* Al3Ga5C6 [Pm]: HSE06 (remark: doubtful: it includes the strain energy of another functional's geometry) formation energy per atom 0.23 eV atom⁻¹
* MgO4 [P2/m, #10]: r2SCAN (remark: doubtful: a missing or small moment may come from starting with too little spin, or none) formation energy per atom -0.78 eV atom⁻¹
* Al4NP2As [P3m1]: PBEsol formation energy per atom -0.51 eV atom⁻¹
* Bi2STeH2 [P-3m1, #164]: SevenNet-l3i5 (machine-learned potential) formation energy per atom 0.12 eV atom⁻¹